Calculated properties

Crystal, Space group, System, Theory, Remark, Result
"elementary step HI* → H* + I* on the (111) surface of NiSi terminated by both Ni and Si, pre-covered with 6.0 I per nm²", -, 1.16 nm² surface supercell, r2SCAN+rVV10//rev-vdW-DF2, the same calculation in rev-vdW-DF2 missed its lab check on clean surfaces' barriers; an adsorbed state may be short-lived, activation barrier from the adsorbed reactant 0.73 eV
monoclinic ZrO₂, P2₁/c, "substitutional Ag on the Zr site (Ag_{Zr}), spin magnetic moments of 1 and 0 μB in charge states 0 and -1, respectively", HSE06, one charge is never the lowest (negative U); the same atoms are lower as another defect; from an extrapolated curve; such values missed their lab check, "relaxation energy (charge 0, from the geometry of charge -1) 1.25 eV; Huang Rhys factor (charge 0, from the geometry of charge -1) 32"
Re, P63/mmc, "Cr migration by the vacancy mechanism, on Re's site, paired with a vacancy of Re", RPBE on r2SCAN geometries, -, magnetic moment of Cr (in the lowest state) 1.11 μB
isolated P adatom on Mo(211), -, -, r2SCAN+rVV10, the slab's magnetism may be an artefact, distance to the nearest Mo atom (at its lowest site) 2.45 Å; height above the clean surface's outermost atom (at its lowest site) 1.00 Å; Bader charge (at its lowest site) -0.95 e; magnitude of its Hirshfeld spin moment (at its lowest site) 0.00 μB